* ordered ZnS0.5Se0.375Te0.125 (space group P3m1), neutral vacant sulfur site (site 3 of 4), supercell size: 48 atoms: DD-PBE0+SOC theoretical widest gap near the Fermi level 0.997 eV, theoretical gap between filled and empty levels 0.997 eV
* wurtzite ZnSe, substitutional beryllium impurity at the zinc site, on 1 of 24 sublattice sites: DD-r2SCANH theoretical widest gap near the Fermi level 3.035 eV, theoretical gap between filled and empty levels 3.035 eV; vs experiment: undoped ZnSe (wurtzite, P63mc): band gap = 2.79 eV (300 K, direct)
* ZrGeO4 (space group I41/amd), H substituting for O, 1 in 24: r²SCAN theoretical widest gap near the Fermi level 2.915 eV, theoretical gap between filled and empty levels 0.382 eV
* ordered Cd0.75Hg0.25S (space group P-43m), substitutional aluminum impurity at the mercury site, on 1 of 4 sublattice sites: GGA-PBEsol theoretical widest gap near the Fermi level 0.700 eV, theoretical gap between filled and empty levels 0.000 eV
* rhombohedral BiAlO3, substitutional iridium impurity at the bismuth site, on 1 of 8 sublattice sites: DD-r2SCANH theoretical widest gap near the Fermi level 4.147 eV, theoretical gap between filled and empty levels 4.147 eV
* AgSeF5 (space group Cc): GGA-PBEsol theoretical widest gap near the Fermi level 3.055 eV, theoretical gap between filled and empty levels 3.055 eV
* MnCl2Br2 (space group P-1), substitutional niobium impurity at the manganese site, on 1 of 6 sublattice sites: evGW0@r2SCAN theoretical widest gap near the Fermi level 2.050 eV, theoretical gap between filled and empty levels 2.050 eV
* HP3-SiS2, substitutional palladium impurity at the silicon site, on 1 of 8 sublattice sites: B1WC theoretical widest gap near the Fermi level 1.999 eV, theoretical gap between filled and empty levels 1.133 eV, net spin moment of the cell 2 μB, largest spin moment on one atom 0.575 μB
* MnS2O6F2 (space group P-3), neutral interstitial copper atom, supercell size: 33 atoms: HSE12 (remark: doubtful) theoretical widest gap near the Fermi level 3.486 eV, theoretical gap between filled and empty levels 3.486 eV, net spin moment of the cell 14 μB, largest spin moment on one atom 4.666 μB
* wurtzite GaAs, substitutional chlorine impurity at the arsenic site, on 1 of 24 sublattice sites: HSE theoretical widest gap near the Fermi level 1.133 eV, theoretical gap between filled and empty levels 0.000 eV; vs experiment: GaAs (phase not stated): band gap = 1.43 eV (low-temperature grown)
* Cd5ZnSe3Te3 (space group P3m1): HSE theoretical widest gap near the Fermi level 1.115 eV, theoretical gap between filled and empty levels 1.115 eV
* NaBa4B3N6 (space group Im-3m), neutral Na-on-Ba antisite, 28-atom cell: TASK theoretical widest gap near the Fermi level 3.944 eV, theoretical gap between filled and empty levels 0.000 eV